Computed values

According to DFT-HSE06, HfSiO4 (hafnium silicate) (Cmmm) (+2.4% biaxial strain in the (010) plane, other dimensions held) has an average nearest-neighbor distance of 1.882 angstrom, a minimum first-shell coordination distance d_min of Hf of 2.068 angstrom and a longest center-to-vertex distance in the Hf coordination polyhedron of 2.092 angstrom.
According to DFT-PBEsol, Zr5WZn2 (I4/mmm) (on the lattice of Ti5WZn2) has a second-order elastic constant C33 of 239.5 GPa, a second-order elastic constant C44 of 99.96 GPa, a polycrystalline Poisson's ratio ν (Hill average) of 0.381, a longitudinal acoustic velocity (polycrystalline average) of 5.516 km/s, an isotropic aggregate VS of 2.417 km/s and a Debye temperature from elastic constants of 325.8 K.